First-principles data

PBEsol predicts that the (211) facet of Al<sub>3</sub>Si (#221) has a WF of 4.20 eV.
r2SCAN+rVV10 gives Y<sub>4</sub>AsTe<sub>3</sub> (#221) a theoretical density of 6.07 g/cm³, an E<sub>compound</sub> − E<sub>competing</sub> phases of 83 meV per atom, an energy of cohesion of 5.08 eV per atom and a density of states at the Fermi level of 0.47 per eV per atom.
HSE06+D3 predicts that BaMgHgSb<sub>2</sub> (#62) has a magnetic moment per atom of 0.00 μ_B/atom.
r²SCAN gives NbOsSb (#216) a V/N of 19.9 Å3/atom.
r2SCAN+rVV10 predicts that Sr2HgS3 (I4/mmm) has a K<sub>0</sub> of 57 GPa.
r²SCAN predicts that PtBeSi (Pnma) has a K<sub>0</sub> of 178 GPa.
Boltzmann equation in PET-MAD, on a structure that the potential relaxed and DFT didn't predicts that CuInS2 (P3m1) (temperature: 300) has an average phonon broadening relative to mode frequency at room temperature from the BTE with a machine-learning force field of 22.65 %.
r²SCAN predicts that Pd<sub>2</sub>In<sub>2</sub>Ga (#164) has a second-largest principal plasma energy ħω_p as a fraction of the largest of 1, a solar absorptance of a flat surface of 40 %, a T<sub>vis</sub> (daylight, 10 nm thick film) of 22 %, a localised surface plasmon Q factor (−ε<sub>1</sub>/ε<sub>2</sub>) for 633 nm light of 0.08, a power reflection coefficient at 633 nm of 57 % and a polarization contrast in reflectance at 633 nm of 6 points.
HSE06 gives Si2Te (Cmcm) (remark: without spin-orbit coupling) a calculated E<sub>g</sub> of 0.00 eV.
r2SCAN+U with independent particles and r2SCAN+U's gap predicts that Ba<sub>2</sub>FeScO<sub>6</sub> (#186) has an independent-particle electronic dielectric constant of 6.54, an α at λ = 589 nm of 21.23 per μm and a photovoltaic efficiency limit for an absorber thickness of 50 nm of 17.5 %.
r²SCAN gives AlS (P-3m1) a theoretical density of 2.14 g/cm³, an E<sub>compound</sub> − E<sub>competing</sub> phases of 28 meV per atom and an energy of cohesion of 4.28 eV per atom.
r²SCAN predicts that ScO<sub>2</sub>H (#166) has a V/N of 10.0 Å3/atom.